First-principles data

Crystal & Space group & Case & Method & Remark & Result \\
\hline
cubic NiAu$_{7}$ & Fm$\bar{3}$m & indium-for-gold substitution (In$_{\mathrm{Au}}$) (next to 10 Au and 2 Ni), 1/28 substitution & r²SCAN & - & N(E) within ~0.4 eV of E$_{F}$ 0.398 states/eV per atom \\
monoclinic Y$_{2}$Co$_{2}$In & C2/c & - & r²SCAN & - & N(E) within ~0.4 eV of E$_{F}$ 0.863 states/eV per atom; near-E$_{F}$ spin polarization -30.69 %; G$_{Hill}$ 30.00 GPa; Young's modulus E in the Hill approximation 76.61 GPa; largest on-site spin moment 1.359 Bohr magnetons; ν (Hill average) 0.277 \\
orthorhombic ZrAuGaSn & Pmmm & neutral gold-on-zirconium antisite (Au$_{\mathrm{Zr}}$), cell size N$_{atoms}$ = 32 & r²SCAN & - & N(E) within ~0.4 eV of E$_{F}$ 0.409 states/eV per atom \\
trigonal LaRh$_{2}$P$_{2}$ & P3$_{2}$21 & - & r²SCAN+SOC & - & N(E) within ~0.4 eV of E$_{F}$ 0.546 states/eV per atom \\
orthorhombic Nb$_{6}$WIr & Amm2 & tin-for-niobium substitution (Sn$_{\mathrm{Nb}}$) (site 2 of 4), x_Sn = 8.33% & HISS & - & N(E) within ~0.4 eV of E$_{F}$ 0.444 states/eV per atom \\
tetragonal LaYP$_{2}$ & P4/mmm & neutral phosphorus monovacancy (V$_{\mathrm{P}}$) (next to 2 La and 4 Y), cell size N$_{atoms}$ = 32 & DFT-LDA & - & N(E) within ~0.4 eV of E$_{F}$ 0.267 states/eV per atom \\
B1 ZrC & - & zinc-for-zirconium substitution (Zn$_{\mathrm{Zr}}$), 1/16 substitution & PBEsol+U & - & N(E) within ~0.4 eV of E$_{F}$ 0.253 states/eV per atom \\
cubic Mg$_{7}$Au & Fm$\bar{3}$m & neutral gold-on-magnesium antisite (Au$_{\mathrm{Mg}}$) (next to 2 Au and 10 Mg), cell size N$_{atoms}$ = 64 & OFR2 & doubtful & N(E) within ~0.4 eV of E$_{F}$ 0.474 states/eV per atom \\